First-principles data

At the r2SCAN+rVV10 level, Li2C2N8·2H2O [P-1, No. 2] shows a m*e (∥ layers) of 4.9 m₀, an electron effective mass for density of states calculations of 8.8 m₀, a NC (300 K) of 6.5e+20 cm^-3, a splitting between the lowest and second-lowest conduction bands of 0.16 eV, a hole eff. mass of 30 m₀ and an in-plane hole mass of 20 m₀.

According to r2SCAN+rVV10, Br6LiPb2 [Pnnm, No. 58] has a σ_abs/V for a small spherical nanoparticle in water at λ = 400–700 nm of 5.3 μm²/μm³ and a σ_abs/V for a small spherical nanoparticle in water at λ = 700–1350 nm of 5.7 μm²/μm³.

According to HSE06 hybrid DFT, BaHfTe3 [Pnma, No. 62] has a computed direct band gap of 0.35 eV, a computed energy gap including spin-orbit interaction of 0.19 eV and a computed direct band gap with SOC of 0.23 eV.

According to r2SCAN+rVV10, EuPo (europium polonide) [Fm-3m, No. 225] has an elastic tensor component C11 of 91.2 GPa, an elastic tensor component C12 of 4.9 GPa and an elastic tensor component C44 of 14.7 GPa.

According to r2SCAN meta-GGA, Sc2ZnIn5 [Amm2] has a Fermi-level density of states of 0.42 per eV per atom.

According to r2SCAN meta-GGA, B2La3N4 [Immm, No. 71] has a bulk modulus B0 of 144 GPa.

At the r2SCAN meta-GGA level, Ba2Cu4USe6 [P21/c] shows a Nv at 300 K of 7e+19 cm^-3, a separation of the two highest valence bands in the VBM spin channel of 0.01 eV and a magnitude of the VBM offset between spin channels of 0.34 eV.

At the r2SCAN+rVV10 level, the 119Sn Mössbauer spectrum of Ruddlesden–Popper Cl2Cs2I2Sn shows a δIS (Sn, rel. to CaSnO3 or SnO2) of 4.15 mm/s, a Sn quadrupole splitting of 0.49 mm/s, a Sn-site Vzz of -5.96 ×10²¹ V/m² and a ηQ(Sn) of 0.00.

According to r2SCAN+rVV10, GeSe5SnSr2 [Cmc2_1, No. 36] has a per-atom electron population of the occupied Se(4p) states of 4.8 and a normalized first moment of the occupied Se 4p projected density of states about EF of -2.77 eV.

At the r2SCAN meta-GGA level, La4CoIn [C2/m] shows a shortest Co–Co distance of 2.47 Å, a first-neighbor distance r(La–Co) of 2.56 Å and a first-neighbor distance r(La–In) of 3.51 Å.

According to r2SCAN+rVV10 shifted to the HSE06 gap, MgGa2Cl8 [C2/c] has a refractive index n for 589 nm light polarised nearly normal to the b–c plane of 1.73, a refractive index along the b axis at 589 nm of 1.75 and an index of refraction at 589 nm for light polarized 3° from the c-axis of 1.76.

At the r2SCAN meta-GGA level, In8Pd3Sr3 [Immm, No. 71] shows an average Bader volume of Sr of 20.3 Å3, an average Bader volume of Pd of 24.7 Å3 and an average Bader volume of In of 27.2 Å3.

At the r2SCAN+rVV10 level, AgBi4La2 [P-4m2, No. 115] shows a real part of the dielectric function at 633 nm of 3.7 and an ε2 at 633 nm of 11.

At the r2SCAN meta-GGA level, NiRhSi [Pnma, No. 62] shows an average Bader volume of Ni of 10.9 Å3, an average Bader volume of Rh of 15.2 Å3 and an average Bader volume of Si of 9.7 Å3.

According to r2SCAN+U, CoCrO6Sb [P4_2nm, No. 102] has a separation of the two highest valence bands in the VBM spin channel of 0.00 eV.

At the r2SCAN shifted to the HSE06 gap level, CErF2Ho [P3m1, No. 156] shows an ordinary-ray index of refraction at a wavelength of 589 nm of 3.26 and a real part of the refractive index for E ∥ c at 589 nm of 2.48.

According to r2SCAN meta-GGA, BaPt2Al3 [C2/m] has a Fermi-level density of states of 0.38 per eV per atom.

At the r2SCAN meta-GGA level, Al6Cu10Ga [P-31m, No. 162] shows an ε2^inter(0.5 eV) of 94, an ε2^inter(0.75 eV) of 35, an ε2^inter(1 eV) of 20, an ε2^inter(1.25 eV) of 27, an ε2^inter(1.5 eV) of 27 and an ε2^inter(2 eV) of 23.

According to r2SCAN meta-GGA, B4TaV2 [Immm, No. 71] has an elastic tensor component C44 of 227 GPa, an elastic tensor component C55 of 222 GPa and an elastic tensor component C66 of 286 GPa.

According to r2SCAN meta-GGA, VMnPd2 [P4/mmm] has a V-site Vzz of 0.21 ×10²¹ V/m², a ηQ(V) of 0.00, a magnitude of CQ(V) of 0.266 MHz, a highest V NQR frequency of 0.057 MHz, a Mn-site Vzz of -0.90 ×10²¹ V/m² and a ηQ(Mn) of 0.00.

At the r2SCAN shifted to the HSE06 gap level, BiK2MoO8P [Ibca, No. 73] shows a photon energy at which the direct absorption coefficient reaches 1 μm⁻¹ of 4.87 eV, a computed onset–gap separation (E_onset − E_gap) of 0.12 eV, a photon energy at which the direct absorption coefficient reaches 10 μm⁻¹ of 4.91 eV, a direct absorption coefficient at 589 nm of 0.00 per μm and a η_max of an ideal 0.5 μm thick solar cell (direct transitions only) of 0.0 %.

According to r2SCAN meta-GGA, BaO4RhSr [I4mm, No. 107] has a first-neighbor distance r(Rh–O) of 1.97 Å, a first-neighbor distance r(Ba–O) of 2.55 Å and a first-neighbor distance r(Sr–O) of 2.57 Å.

According to r2SCAN meta-GGA, BaInGe [P3m1] has a magnitude of CQ(In) of 3.45 MHz, a highest In NQR frequency of 0.574 MHz, a Ge-site Vzz of -1.11 ×10²¹ V/m², a ηQ(Ge) of 0.00, a magnitude of CQ(Ge) of 5.27 MHz and a highest Ge NQR frequency of 0.879 MHz.

At the HSE06 hybrid DFT level, AtAuK2 [P2_1/m, No. 11] shows a computed band gap of 1.47 eV.